Simulation summary

Li3Ti6B14 [R-3m, #166], face: (0 0 1), rich: Li by DFT (r2SCAN) → surface energy of the most stable (001) termination in the Li-rich limit 0.16 J m-2, (001) work function (most stable termination, Li-rich limit) 2.72 eV